ordered Ta$_{2.5}$Nb$_{0.5}$Ru [I4/mmm, No. 139] | DFT (PBEsol) | speed of sound (longitudinal, polycrystalline) 4.944 km s⁻¹ | polycrystalline shear wave velocity 2.533 km s⁻¹ | Debye temperature from elastic constants 331.9 K
NbTa$_2$CN$_2$ [Cm, No. 8] | DFT (PBEsol) | speed of sound (longitudinal, polycrystalline) 7.009 km s⁻¹ | polycrystalline shear wave velocity 4.121 km s⁻¹ | Debye temperature from elastic constants 614.7 K